Calculated properties

Ni2PdS4 in Cmmm, at 3 GPa | PET-MAD-S 1.6 (machine-learned potential) | min. optical phonon freq. at Γ (imag. as negative): 102.7 cm^-1
TiSi in Cmcm | PBEsol | min. optical phonon freq. at Γ (imag. as negative): 189.6 cm^-1
ordered CsLiCdTe1.5Se0.5 in #5 | r²SCAN | min. optical phonon freq. at Γ (imag. as negative): 40.27 cm^-1 | ⟨ε_∞⟩: 5.103 | isotropically averaged refractive index n(λ → ∞): 2.259
ordered YHf0.5Ti1.5Ir2 in #21, +0.8% uniaxial strain along [100] | PET-OMAD-S (machine-learned potential) | min. optical phonon freq. at Γ (imag. as negative): 56.95 cm^-1
CuAl3As2Te2 in #115, on the lattice of CuGa3As2Te2 | BEEF-vdW | min. optical phonon freq. at Γ (imag. as negative): 50.30 cm^-1
LiAgGa2S4 in I-4, on the lattice of LiAgGa2Se4 | r²SCAN | min. optical phonon freq. at Γ (imag. as negative): 49.81 cm^-1 | ⟨ε_∞⟩: 5.242 | isotropically averaged refractive index n(λ → ∞): 2.290
Sc3ZnAl3Si2 in #189 | PET-OMat-S (machine-learned potential) | min. optical phonon freq. at Γ (imag. as negative): 122.2 cm^-1
CdSiP2 in Pna21 | r²SCAN | min. optical phonon freq. at Γ (imag. as negative): 59.38 cm^-1
ZnCu2SiS4 in #31 | PBEsol | min. optical phonon freq. at Γ (imag. as negative): 63.11 cm^-1
Ta3In in #123, +2.4% biaxial strain in the (100) plane | HSE06 | min. optical phonon freq. at Γ (imag. as negative): 101.5 cm^-1
Br3F in #36 | rVV10 | min. optical phonon freq. at Γ (imag. as negative): 15.26 cm^-1
RbAg2CuS2 in I4/mmm, on the lattice of RbNa2CuS2 | HSE06 | min. optical phonon freq. at Γ (imag. as negative): -40.59 cm^-1